First-principles data

| Crystal | Space group | Functional | Magnetic moment [μB/atom] |
|---|---|---|---|
| InAsS3 | Cmc21 | HSEsol | 0.00 |